NaLiO (space group No. 129) | r2SCAN | G: 34 GPa | Young's modulus E: 86 GPa